First-principles data

1. silicon-I, substitutional Pt impurity, charge +1, spin 1/2, about C3v symmetry, nucleus: Si with 4 Si at 2.35 to 2.37 Å, 7.79 Å from the atom with the most spin, mean of 3 alike: r2SCAN on HSE06 geometries net spin on the atom (in its Voronoi cell) 0.016 electrons
2. monoclinic hafnium oxide (space group P21/c), O monovacancy, charge -2, spin 1, on the O site with 4 Hf at a mean 2.20 Å, about C1 symmetry, nucleus: Hf with 6 O at 2.06 to 2.28 Å, 3.86 Å from the atom with the most spin: DD-PBE0 on HSE06 geometries (remark: the ground state is unsure) net spin on the atom (in its Voronoi cell) 0.168 electrons
3. zincblende gallium phosphide, Ga monovacancy, charge -2, spin 1/2, about C3v symmetry, nucleus: P with 3 Ga at 2.35 to 2.36 Å, with the most spin: hybrid DFT (HSE06) net spin on the atom (in its Voronoi cell) 0.630 electrons, net s spin on the atom (in its PAW sphere) 0.029 electrons, net p spin on the atom (in its PAW sphere) 0.332 electrons, net d spin on the atom (in its PAW sphere) -0.002 electrons
4. rutile tin dioxide, O-site C, charge -1, spin 1/2, about C2v symmetry, nucleus: Sn with 5 O at 2.06 to 2.12 Å and 1 C at 2.08 Å, 2.08 Å from the atom with the most spin, mean of 3 alike: r2SCAN on HSE06 geometries net spin on the atom (in its Voronoi cell) 0.000 electrons
5. sinoite (disilicon dinitride oxide), Si-site Ti, charge -2, spin 1, about C1 symmetry, nucleus: Si with 3 N at 1.64 to 1.76 Å and 1 O at 1.65 Å, 2.98 Å from the atom with the most spin, mean of 2 alike: r2SCAN on HSE06 geometries (remark: this charge is never the stable one; the ground state is unsure) net spin on the atom (in its Voronoi cell) 0.022 electrons
6. InGaZnO4 (space group P2/m), Mg on Zn's site next to interstitial F, Ga and Zn ordered in rows, charge 0, spin 1/2, about C1 symmetry, nucleus: Ga with 5 O at 1.88 to 2.12 Å, 3.55 Å from the atom with the most spin: PBEsol on HSE06 geometries (remark: a lower, rearranged state exists) net spin on the atom (in its Voronoi cell) 0.002 electrons
7. quartz (silica) (space group P3221), pair made of Si-site P and Si-site As, charge -1, spin 1/2, about C1 symmetry, nucleus: P with 4 O at 1.45 to 1.57 Å, part of the defect, 3.87 Å from the atom with the most spin: DD-PBE0 on HSE06 geometries (remark: this charge is never the stable one) net spin on the atom (in its Voronoi cell) 0.004 electrons
8. alpha-alumina (space group R-3c), oxygen divacancy, charge -1, spin 1/2, about Ci symmetry, nucleus: Al with 5 O at 1.88 to 1.98 Å, 2.86 Å from the atom with the most spin, mean of 2 alike: hybrid DFT (HSE06) net spin on the atom (in its Voronoi cell) 0.025 electrons, net s spin on the atom (in its PAW sphere) 0.004 electrons, net p spin on the atom (in its PAW sphere) 0.003 electrons, net d spin on the atom (in its PAW sphere) 0.002 electrons
9. ZB indium phosphide, In interstitial, charge +2, spin 1/2, about Td symmetry, nucleus: P with 4 In at 2.52 to 2.57 Å, 4.96 Å from the atom with the most spin, mean of 12 alike: r2SCAN on HSE06 geometries net spin on the atom (in its Voronoi cell) 0.003 electrons
10. beta-silicon nitride (space group P63/m), N-site Ge, charge +2, spin 1/2, on the N site with 3 Si at a mean 1.73 Å, about C1 symmetry, nucleus: Si with 3 N at 1.70 to 1.71 Å and 1 Ge at 2.23 Å, 2.23 Å from the atom with the most spin: hybrid DFT (HSE06) (remark: this charge is never the stable one) net spin on the atom (in its Voronoi cell) 0.030 electrons, net s spin on the atom (in its PAW sphere) 0.002 electrons, net p spin on the atom (in its PAW sphere) 0.009 electrons, net d spin on the atom (in its PAW sphere) 0.006 electrons
11. zincblende Si0.5Ge0.5, pair made of a Si monovacancy and Si-site B, an ordered alloy, charge 0, spin 1/2, about Cs symmetry, nucleus: Si with 4 Ge at 2.39 to 2.44 Å, 5.91 Å from the atom with the most spin, mean of 2 alike: PBEsol on HSE06 geometries net spin on the atom (in its Voronoi cell) 0.031 electrons
12. rutile titanium dioxide, Ti monovacancy, charge 0, spin 1, about C1 symmetry, nucleus: Ti with 6 O at 1.80 to 2.06 Å, 4.04 Å from the atom with the most spin: r2SCAN on HSE06 geometries (remark: the state is in doubt) net spin on the atom (in its Voronoi cell) 0.001 electrons
13. ZB gallium arsenide, pair made of a Ga monovacancy and As-site N, charge -2, spin 1/2, about C1 symmetry, nucleus: Ga with 4 As at 2.46 to 2.50 Å, 2.47 Å from the atom with the most spin: r2SCAN on HSE06 geometries net spin on the atom (in its Voronoi cell) 0.032 electrons
14. 4H-silicon carbide, pair made of a H interstitial defect and a Si monovacancy, 4H polytype, charge -2, spin 1/2, on the quasi-cubic site of Si, about C1 symmetry, nucleus: C with 4 Si at 1.87 to 1.90 Å, 2.91 Å from the atom with the most spin: r2SCAN on HSE06 geometries net spin on the atom (in its Voronoi cell) 0.040 electrons
15. wurtzite gallium nitride (space group P63mc), pair made of a Ga monovacancy and Ga-site Al, charge 0, spin 3/2, about Cs symmetry, nucleus: Ga with 4 N at 1.91 to 1.96 Å, 3.83 Å from the atom with the most spin, mean of 2 alike: r2SCAN on HSE06 geometries net spin on the atom (in its Voronoi cell) -0.005 electrons
16. diamond-cubic germanium, pair made of an O interstitial defect and a single vacancy, at the measured lattice, charge -1, spin 1/2, about Cs symmetry, nucleus: Ge with 3 Ge at 2.46 to 2.55 Å, with the most spin: r2SCAN on HSE06 geometries (remark: probably depends on the cell's size; sensitive to the k-mesh) net spin on the atom (in its Voronoi cell) 0.185 electrons